Within HSE, YAgGe2S4 (P2/m) is found to have a calculated minimum direct band gap of 1.584 eV and a direction-averaged hole mass m_h (harmonic mean) of 0.265 m₀.